{"compound": "an O vacancy with added H near the interface of amorphous Al2O3 on monolayer MoS2", "system": "1.5 Å into the amorphous Al2O3 from interface 1", "method": "r2SCAN+rVV10", "remark": "one site in one model; includes a wider rearrangement of the stack; a lower structure may be missing; the passivant doesn't stay bonded at the defect; an unsure charge correction; its depth differs with its charge; not checked against measurements", "binding energy (positive if bound) relative to interstitial H 6.5 Å into the amorphous Al2O3 (Fermi level at the VBM of monolayer MoS2) [eV]": 0.07, "binding energy (positive if bound) relative to interstitial H 6.5 Å into the amorphous Al2O3 (Fermi level at mid-gap of monolayer MoS2) [eV]": 0.07}